DFT results

crystal; symmetry; theory; V/N [A^3/atom]
VFeS2Se2; P-6m2; rVV10; 18.6